Simulation summary

Q: What does DFT (r2SCAN) give for Mo₃MgS₄ (P1̄, triclinic)?
A: The highest principal lattice thermal conductivity (LTC) at room temperature from an r2SCAN phonon BTE calculation is 2.77 W m⁻¹ K⁻¹.

Q: What does DFT (r2SCAN) give for Mo₂Sm₂C₃ (C2/m, monoclinic)?
A: The ρ is 8.04 g/cc, the formation energy with respect to competing phases is 12 meV/atom and the DOS at the Fermi level is 0.44 per eV per atom.

Q: What does hybrid DFT (HSE06) give for TmBO₃ (Ama2, orthorhombic) (remark: 4f levels left out)?
A: The computed smallest direct band-gap energy Eg,dir is 7.17 eV and the computed energy gap including spin-orbit interaction is 6.40 eV.

Task: estimate the hybrid DFT (HSE06) result for CdCa₃O₄ (Cmmm, orthorhombic).
Answer: computed energy band gap 4.19 eV